| formula | system | theory | remark | initial-state Zn 1s core-level shift (CLS) from the mean Zn binding energy in the defect-free film [eV] | initial-state Zn 1s core-level binding energy shift relative to the same atom in the defect-free structure [eV] |
|---|---|---|---|---|---|
| a-InGaZnO4 (cooling rate 270 K/ps) | Zn atom (neighbours O at 1.92, 1.98 and 2.00 Å; H at 1.70 Å; nearest metal Zn at 2.82 Å; 1.7 Å from the defect) at interstitial H (charge -1; as H on metal; nearest metals Zn at 1.7 Å, In at 1.8 Å, Ga at 2.5 Å, Zn at 3.3 Å and Zn at 3.3 Å) | r2SCAN | not checked against measurements; a learned potential made the glass; usually not the lowest form at this charge; without the cell's charged background, about 0.2 eV higher per unit of positive charge; with the core hole its sign may differ | 0.62 | 0.61 |